{"formula": "alpha-Al2O3", "sg": "R-3c", "case": "Pb on Al's site, in its lowest form at each charge", "xc": "DD-r2SCAN", "remark": "not checked against measurements", "(+1/0) CTL above the VBM [eV]": 5.37, "pressure coefficient of the (+1/0) transition level relative to the valence band maximum [meV/GPa]": 18, "pressure coefficient of E_C − ε(+1/0) [meV/GPa]": 33}
{"formula": "extra Mo atom at an interstitial site inside free-standing monolayer MoSi2N4", "xc": "rev-vdW-DF2", "remark": "the same atoms are lower as another defect; such values missed their lab check", "(+1/0) CTL above the VBM [eV]": 0.40, "(+1/0) CTL below the CBM [eV]": 1.37, "Fermi-level position of the +1/0 charge-state transition, with the vacuum level as zero [eV]": -5.18, "(0/−1) CTL above the VBM [eV]": 2.12, "(0/−1) CTL below the CBM [eV]": -0.35, "Fermi-level position of the 0/-1 charge-state transition, with the vacuum level as zero [eV]": -3.46}
{"formula": "Fe on Mo's site beside O on S's site in free-standing monolayer 2H-MoS2", "xc": "rev-vdW-DF2", "remark": "its spin or shape changed in this method; such values missed their lab check", "(−1/−2) CTL above the VBM [eV]": 2.27, "(−1/−2) CTL below the CBM [eV]": -0.54, "Fermi-level position of the -1/-2 charge-state transition, with the vacuum level as zero [eV]": -3.89}
{"formula": "sphalerite (zinc sulphide)", "case": "hydrogen–sodium complex (H_i–Na_Zn), ground-state structure at each charge state q", "xc": "DFT-HSE06", "remark": "the pair may not be bound; not checked against measurements", "(0/−2) CTL above the VBM [eV]": 2.83, "pressure coefficient of the (0/-2) transition level relative to the valence band maximum [meV/GPa]": 1, "pressure coefficient of E_C − ε(0/-2) [meV/GPa]": 62}
{"formula": "cubic diamond (carbon)", "case": "nitrogen–germanium complex (NC–GeC), ground-state structure at each charge state q", "xc": "DFT-HSE06", "(0/−1) CTL above the VBM [eV]": 4.35, "pressure coefficient of the (0/-1) transition level relative to the valence band maximum [meV/GPa]": 4, "pressure coefficient of E_C − ε(0/-1) [meV/GPa]": 2}
{"formula": "ordered Mg0.75Cd0.25Te", "sg": "P-43m", "case": "calcium at the magnesium position (CaMg), alloy with ordered site occupancies", "xc": "DD-RSH-CAM", "remark": "spin-orbit coupling matters here, and is left out; a charge may not be stable", "(+2/0) CTL above the VBM [eV]": 0.01, "(+2/0) CTL below the CBM [eV]": 3.35}
{"formula": "W substitution at Mo paired with a neighbouring H adatom, free-standing 2D 2H-MoTe2", "xc": "r2SCAN+rVV10", "remark": "the same atoms are lower as another defect; such values missed their lab check", "(+1/0) CTL above the VBM [eV]": 0.73, "(+1/0) CTL below the CBM [eV]": 0.44, "Fermi-level position of the +1/0 charge-state transition, with the vacuum level as zero [eV]": -4.34, "(0/−1) CTL above the VBM [eV]": 1.17, "(0/−1) CTL below the CBM [eV]": 0.01, "Fermi-level position of the 0/-1 charge-state transition, with the vacuum level as zero [eV]": -3.91}
{"formula": "substitutional defect Pb_Sn in an unsupported 1T-SnSe2 sheet one monolayer thick", "xc": "r2SCAN+rVV10 with spin–orbit coupling", "remark": "such values missed their lab check", "(0/−1) CTL above the VBM [eV]": 1.02, "(0/−1) CTL below the CBM [eV]": 0.05, "Fermi-level position of the 0/-1 charge-state transition, with the vacuum level as zero [eV]": -5.27, "(−1/−2) CTL above the VBM [eV]": 1.58, "(−1/−2) CTL below the CBM [eV]": -0.50, "Fermi-level position of the -1/-2 charge-state transition, with the vacuum level as zero [eV]": -4.72}
{"formula": "wurtzite GaN", "sg": "P63mc", "case": "Si on Ga's site next to a vacancy of Ga, in its lowest form at each charge", "xc": "DFT-r2SCAN", "remark": "the spin is unsure; not checked against measurements", "(0/−1) CTL above the VBM [eV]": 1.03, "pressure coefficient of the (0/-1) transition level relative to the valence band maximum [meV/GPa]": 0, "pressure coefficient of E_C − ε(0/-1) [meV/GPa]": 36}
{"formula": "zircon (ZrSiO4)", "case": "phosphorus interstitial (P_i)", "xc": "G0W0@r2SCAN + r2SCAN relaxation energies", "remark": "a lower state may be missing; the guest may have taken a host atom's site; an unsure finite-size correction; the host's gap may be too narrow; not converged with the cell's size; not checked against measurements", "(+5/+3) CTL above the VBM [eV]": 2.86}
{"formula": "zinc-blende BN", "case": "Zn dopant on a B site, net spin 2 μB at charge +1 and 1 μB at charge 0", "xc": "DFT-HSE06", "(+1/0) CTL above the VBM [eV]": 0.15, "(+1/0) CTL below the CBM [eV]": 5.64}
{"formula": "GaAl3P4", "sg": "P-43m", "case": "Rh on Ga's site, an ordered alloy", "xc": "G0W0@r2SCAN + r2SCAN relaxation energies", "remark": "less sure for a partly filled d or f shell; a charge may not be stable; not converged with the cell's size; not checked against measurements", "(+2/+1) CTL above the VBM [eV]": 0.29}
{"formula": "monoclinic HfO2", "sg": "P21/c", "case": "vacancy of O next to a vacancy of O, on the O site with 4 Hf neighbours at a mean 2.20 Å and the O site with 4 Hf neighbours at a mean 2.20 Å, net spin 0 μB at charge 0 and 1 μB at charge -1, in a metastable form at charge 0", "xc": "HISS", "remark": "this method missed its lab check", "(0/−1) CTL above the VBM [eV]": 5.60, "(0/−1) CTL below the CBM [eV]": 0.98}
{"formula": "ZrO2", "sg": "P42/nmc", "case": "interstitial C", "xc": "DFT-HSE06", "remark": "a lower state may be missing; the host's gap may be too narrow; this method missed its lab check", "(+4/−2) CTL above the VBM [eV]": 3.69, "(+4/−2) CTL below the CBM [eV]": 2.02}
{"formula": "zincite (zinc(II) oxide)", "case": "tellurium at the oxygen position (TeO), spin state with total moment 1 μB for defect charge +1 and 0 μB for defect charge 0", "xc": "DFT-r2SCAN", "remark": "this method missed its lab check", "(+1/0) CTL above the VBM [eV]": 0.17, "(+1/0) CTL below the CBM [eV]": 1.08}
{"formula": "4H-silicon carbide", "sg": "P63mc", "case": "ruthenium interstitial (Ru_i), spin state with total moment 1 μB for defect charge -1 and 0 μB for defect charge -2", "xc": "DFT-r2SCAN", "remark": "this method missed its lab check", "(−1/−2) CTL above the VBM [eV]": 2.09, "(−1/−2) CTL below the CBM [eV]": 0.52}